Simulation summary

KCrF3 (C2/m)
functional: r²SCAN+U
electron effective mass m*: 3.70 m_0